3-atom Sn nanocluster on a single-layer 1T-SnS$_2$ nanosheet, no reaction with the surface by DFT-PBEsol (remark: the same calculation in r2SCAN+rVV10 missed its lab check) => energy of the heaped or upright form less the flat-lying form 0.82 eV
heterostructure of SiO$_2$ on 4H-SiC with (1$\bar{1}$00) substrate orientation, Si atom (bonded to 1 H at 1.74 Å and 4 C at 1.89 to 1.95 Å; bonded to the added H; 4.7 Å into the 4H-SiC from the interface) at interstitial H (charge -1; 5.5 Å into the 4H-SiC from the interface) in a stack by PBEsol ΔSCF on HSE06 geometries (remark: atoms' shifts narrowly missed their lab check; one small model of the interface; the frozen core made Si's shifts 12% too large in test molecules) => core-level Si 2p binding-energy shift (relative to the mean line inside the 4H-SiC without the defect) -0.63 eV, initial-state part of the Si 2p shift (relative to the mean line inside the 4H-SiC without the defect) -0.59 eV, final-state (screening) part of the Si 2p shift (relative to the mean line inside the 4H-SiC without the defect) -0.04 eV
Pt(CH$_3$)$_2$(CO)$_2$(g) + 2 N$_2$O(g) → Pt(s) + 4 CO(g) + 3 H$_2$(g) + 2 N$_2$(g) by RPBE//rev-vdW-DF2 (remark: this method missed its lab check, putting depositions too far uphill) => electronic reaction energy -0.77 eV, reaction free energy with each gas at 1 bar (200 °C) -5.35 eV, reaction free energy with each gas at 1 bar (300 °C) -6.14 eV, reaction free energy with each gas at 1 bar (400 °C) -6.93 eV
hydroxylated (101) face of α-cristobalite SiO$_2$ with 4.9 OH nm⁻² present as single silanols, band of the Si-O stretch of OH bonded to Si (mixed with the bend of OH bonded to Si; motion of the slab's own bonds; the higher in wavenumber of 2 such; 2 modes per cell) at the reacting site before the step O-SiMe3* + AlMe2(OiPr) → O-AlMe(OiPr)* + SiMe4 (earlier: SiMe3(NMe2) binds at O-H and loses NMe2 as HNMe2), A$_{cell}$ = 1.6 nm² by rev-vdW-DF2 (remark: not checked against measurements) => infrared intensity (per cell, field normal to the surface) 2.5 km/mol
N on O's site near the interface of amorphous Al2O3 on amorphous InGaZnO4, 2.7 Å into the amorphous InGaZnO4 from interface 2, at a site bonded to 1 Ga + 2 In + 1 Zn, Fermi level at the VBM of amorphous InGaZnO4, against N2 molecules and O2 molecules by DFT-r2SCAN (remark: one site in one model; includes a wider rearrangement of the stack; not checked against measurements) => formation energy (charge +2) 1.86 eV, formation energy (charge +1) 3.10 eV, formation energy (charge -1) 5.13 eV
Ir (iridium) [Fm$\bar{3}$m, #225], cleavage along a (111) plane doped with Mo at Ir sites, 3.91 Mo atoms/nm² (1 per 4 primitive surface cells), charge-neutral supercell, cleaved between atomic layers 2.22 Å apart, Mo on the relaxed cleavage surface by DFT-r2SCAN => work function (of the face with Mo) 5.38 eV
(001) facet of SnF$_4$, reaction Sn(dmae)2* + F* + Hdmae(g) → Sn(dmae)3* + HF(g) (dmae = 2-dimethylaminoethoxide) at a top Sn atom (originally bonded to 6 F), A = 1.65 nm² per surface cell by RPBE//r2SCAN+rVV10 (remark: not checked against measurements; a state may be metastable; crowded by its periodic images) => reaction energy of the ligand's uptake 0.65 eV
baddeleyite (zirconium dioxide), Ga–Ti complex (GaZr–TiZr), charge 0, spin 1/2, about C1 symmetry, nucleus: O with 3 Zr at 2.05 to 2.15 Å, 2.66 Å from the atom with the most spin by DFT-HSE06 (remark: a lower, rearranged state exists) => isotropic ¹⁷O hyperfine coupling a -3.71 MHz, axial ¹⁷O hyperfine coupling b (A∥ = a + 2b) -4.19 MHz, quadrupole coupling eQVzz/h of ¹⁷O -0.89 MHz, field-gradient asymmetry η 0.21, net spin on the atom (in its Voronoi cell) 0.021 electrons, net s spin on the atom (in its PAW sphere) 0.001 electrons
bare monoclinic HfO2(-111), surface Hf atom (bonded to 6 O and H; 1.4 Å below the adsorbate-free surface's top heavy atom) beside intact adsorbed SiH2(NHtBu)2, coverage 0.76 per nm² by r2SCAN+rVV10 (remark: at best metastable, as a reacted form is lower) => shortest bond length Hf-O 2.03 Å, longest bond length Hf-O 2.21 Å, bond length Hf-H 2.06 Å
a-Ga-Zn-O (cation ratio Ga:Zn = 2:1), Ga atom (bonded to 4 O; 3.08 Å from the defect) at an O vacancy holding one H (charge +1; as H on metal; the missing O was bonded to 2 Ga and 1 Zn; nearest metals Ga at 1.7 Å, Zn at 2.0 Å, Ga at 2.5 Å, Zn at 2.9 Å and Ga at 3.1 Å) by DFT-r2SCAN (remark: such values missed their lab check; a learned potential made the glass; includes a lasting rearrangement of the glass; the sign means little, as η is near 1) => quadrupole coupling C_Q of ⁷¹Ga 10.1 MHz, field-gradient asymmetry η 0.99
H$_2$SO$_5$-induced Si–C bond oxidation in aqueous medium for a cluster mimicking low-k SiOC:H (Si(OH)$_2$F-CH$_3$), 3 extra waters included explicitly, relative to the preassociated etchant at 1 M, multistep oxidation path by ωB97M-V/C-PCM//B3LYP-D4 (remark: this method missed its lab check) => Gibbs energy of the reactant complex relative to the separated reactants (25 °C) 15.1 kJ/mol, Gibbs energy of the intermediate relative to the separated reactants (adduct, 25 °C) 64.5 kJ/mol, Gibbs energy of the product complex relative to the separated reactants (25 °C) -317.9 kJ/mol
Cu$_2$O (copper(I) oxide) [Pn$\bar{3}$m, #224], Zn–H complex ($\mathrm{Zn_{Cu}}$–$\mathrm{H_{i}}$), charge-state-specific ground-state geometry by DFT-HSE06 (remark: the supercell may bias an open shell's anisotropy; a charge isn't stable at this strain; not checked against measurements) => transition level above the valence band top at a hydrostatic volume change of -1.5% (0/-1) 2.057 eV, transition level above the valence band top at a hydrostatic volume change of +1.5% (0/-1) 2.212 eV, transition level above the valence band top at +2% biaxial strain in the (001) plane in the most favourable orientation (0/-1) 2.028 eV, transition level above the valence band top at -1% strain under uniaxial stress along [110] in the most favourable orientation (0/-1) 2.104 eV, transition level above the valence band top at +1% strain under uniaxial stress along [110] in the most favourable orientation (0/-1) 2.106 eV